Compound & Symmetry & Case & Functional & Remark & Result \\
\hline
Gd$_3$As$_2$Te & C2/m & temperature: 300, mass of: Te, mass: 74.9 & Boltzmann equation in r2SCAN, with Te's mass set to 74.9 & without scattering by electrons or spins; metallic, and in good metals electrons carry most of the heat; the lattice part leaves out scattering by electrons, so may be too high & mean lattice thermal conductivity at 300 K by the Boltzmann equation in r2SCAN, with one element's mass changed 9.04 W/(m K); lattice thermal conductivity in its best direction at 300 K by the Boltzmann equation in r2SCAN, with one element's mass changed 9.45 W/(m K); lattice thermal conductivity in its worst direction at 300 K by the Boltzmann equation in r2SCAN, with one element's mass changed 8.56 W/(m K); ratio of the best direction's lattice thermal conductivity to the worst's at 300 K by the Boltzmann equation in r2SCAN, with one element's mass changed 1.10; mean lattice thermal conductivity with one isotope of each element at 300 K by the Boltzmann equation in r2SCAN, with one element's mass changed 9.17 W/(m K); lattice thermal conductivity along a at 300 K by the Boltzmann equation in r2SCAN, with one element's mass changed 9.32 W/(m K) \\
Y$_3$ScO$_6$ & Ia$\bar{3}$ & - & DFT-HSE06 & - & lattice thermal conductivity along a at 300 K by the Boltzmann equation in HSE06 8.34 W/(m K); lattice thermal conductivity along b at 300 K by the Boltzmann equation in HSE06 8.34 W/(m K); lattice thermal conductivity along c at 300 K by the Boltzmann equation in HSE06 8.34 W/(m K); free path beyond which half of the heat is carried at 300 K by the Boltzmann equation in HSE06 67.8 nm; mean lattice thermal conductivity with one isotope of each element at 300 K by the Boltzmann equation in HSE06 8.35 W/(m K); share of the heat-carrying phonons' scattering that is by four-phonon collisions at 300 K by the Boltzmann equation in HSE06 2.0 % \\